Calculated properties

At the r2SCAN level, a Ga atom occupying a Si lattice site (next to 5 Ir and 4 Ta) in IrTaSi (P2₁/m) (1 out of 12) shows an a-axis lattice constant of 6.396 angstrom, a lattice constant b of 3.800 angstrom, a c lattice constant of 10.96 angstrom, an average bond length at the dopant site (9 nearest neighbors) of 2.592 angstrom and a per-atom volume change ΔV/V_0 of 0.443 %.
At the HSE06 level, Ga₅PAs₃Sb (Cm) shows a closest atom–atom distance of 2.371 angstrom.
According to r2SCAN, a Sb atom occupying a Si lattice site (site 2 of 2) in LuSi₂NbO₈ (I4̄) (1 out of 8) has an energy of substitution of 6.69 eV.
At the r2SCAN level, Ag₂SrGeSi (I4mm) shows a ΔE_f of -0.34 eV/atom.